Computed values

Compound; Case; Functional; Remark; Segregation energy at the most stable site, relative to an interstitial site in bulk Ru (negative = favorable segregation) [eV]
H located at the Σ7 (0001) twist grain boundary of hcp Ru; solute coverage of one atom per 1.33 nm²; DFT-PBEsol; the same calculation in r2SCAN missed its lab check; -0.23